Compound	Space group	Case	Method	Volume [Å³ per atom]
IrCo5	No. 38	-2% equibiaxial strain in (100)	SevenNet-l3i5 (machine-learned potential)	11.3